Computed values

O interstitial in amorphous Ga-Zn-O (Ga:Zn = 2:1), peroxide site, bond lengths at q = 0: O(1)–Ga 1.89 Å, O(1)–Zn 2.22 Å, O(2)–Ga 1.86 Å, O(2)–Zn 2.05 Å by r2SCAN (remark: a learned potential made the glass; not checked against measurements, and a related check on crystals missed; a single hole may be bound too weakly; one site in one model) => effective correlation energy U -0.22 eV
antipolar orthorhombic (Pbca) ZrO2 with V on 12.5% of the cation sites and compensating vacancies on 3.12% of the cation sites, stress-free, one quasi-random Zr27V4O64 cell by PBEsol (remark: not checked against measurements) => calculated band gap (counting any defect levels) 1.80 eV
gas-phase dissociation iPrOH → CH3CH(CH2)OH + H, parent molecule: isopropanol by CCSD(T)//ωB97X-D3(BJ) (remark: not checked against measurements) => bond dissociation energy at 0 K 4.34 eV
uncovered (111) face of copper, Cl atom (in Cl2OP; bonded to P, and to Cu of the surface) of reacted POCl3 (split into Cl2OP (on Cu) and Cl (on Cu)), at a coverage of 1.14/nm² by PBEsol ΔSCF on r2SCAN+rVV10 geometries (remark: its lab check passed, but had no case like this; other products may be lower) => core-level Cl 2p3/2 binding energy (from the Fermi level, calibrated to one measured line) 198.74 eV
β-Si3N4, Sb dopant on a N site (Sb_N), charge -3, spin 1/2, on the N site with 3 Si at a mean 1.74 Å, about C1 symmetry, nucleus: N with 3 Si at 1.75 to 1.82 Å, 2.75 Å from the atom with the most spin by HSE06 (remark: this charge is never the stable one) => principal ¹⁴N hyperfine value (smallest in size) 20.7 MHz, principal ¹⁴N hyperfine value (middle in size) 20.7 MHz, principal ¹⁴N hyperfine value (largest in size) 33.1 MHz, core-polarization part of the isotropic ¹⁴N hyperfine coupling -3.84 MHz
protonolysis reaction SiH2Cl2(g) + HN(CH3)2(g) → SiH2ClN(CH3)2(g) + HCl(g) by CCSD(T)//ωB97X-D3(BJ) (remark: the same calculation in ωB97M-V missed its lab check on activation energies; the saddle lies below the separated products) => activation enthalpy at 298 K (from separated reactants, singlet path) 2.0 kJ/mol
hydroxylated α-Al2O3(0001) surface with 15.3 bridging OH groups per nm², Si atom (bonded to 2 H and 2 I, and to O of the surface) of intact adsorbed SiH2I2, at a coverage of 0.73/nm² by PBEsol ΔSCF on r2SCAN+rVV10 geometries (remark: not checked against measurements) => core-level Si 2p3/2 binding-energy shift (relative to Si bonded to 2 H and 2 I in gaseous SiH2I2) -2.18 eV
HfZrO4 [Pc], Pt on Hf's site, net spin 0 μB at charge -2 and 1 μB at charge -3, in a metastable form at charge -3 by HISS (remark: one charge is never the lowest (negative U); this method missed its lab check) => transition level above valence band (-2/-3) 5.54 eV, transition level below conduction band (-2/-3) 0.96 eV
gas-phase reaction SiF3(NH2) → SiF3 + NH2 by r2SCAN-D4//PBE0-D3(BJ) (remark: not checked against measurements) => bond dissociation enthalpy at 298 K 469.4 kJ/mol
TiN(111), with a full layer of NH in the places of the next N versus amorphous HfO2 with 6.7 OH per nm², initial uptake of tetrakis(dimethylamido)hafnium after the inhibitor (dimethylamino)trimethylsilane (100 Pa; a full layer wherever it stays), at 10 Pa precursor by transition-state theory on optB88-vdW//r2SCAN+rVV10 (no better than guessing on published processes) (remark: r2SCAN+rVV10 missed its lab check on sticking probabilities; first steps on ideal surfaces, not a film's selectivity; one patch of a glass that a learned potential made; the limits are for a further step that takes 1 s or no time; this approach missed its lab check on selectivity; uptake on HfO2 is rough) => lower limit of log10 of the uptake rate on NH-covered TiN over that on HfO2 (150 °C) -5.2, lower limit of log10 of the uptake rate on NH-covered TiN over that on HfO2 (250 °C) -3.8, upper limit of log10 of the uptake rate on NH-covered TiN over that on HfO2 (150 °C) 7.7, upper limit of log10 of the uptake rate on NH-covered TiN over that on HfO2 (250 °C) 6.5
amorphous indium gallium zinc oxide with an atomic ratio of In:Ga:Zn = 1:2:1, O atom (bonded to 2 Ga and 1 Zn; 2.92 Å from the defect) at an O vacancy (charge 0; the missing O was bonded to 3 Ga; nearest metals Ga at 1.6 Å, Ga at 1.8 Å, Ga at 2.4 Å, Zn at 2.7 Å and Ga at 3.5 Å) by r2SCAN (remark: not checked against measurements; a learned potential made the glass; with the core hole its sign may differ) => initial-state O 1s binding-energy shift (relative to its element's mean in the defect-free film) 0.01 eV, initial-state O 1s binding-energy shift (relative to the same atom without the defect) 0.23 eV
single H atom inserted into amorphous Ta4N5, averaged over the simulated samples by r2SCAN on a learned potential's geometries (remark: a learned potential made the glass) => mean hop length along the easiest endless path 1.6 Å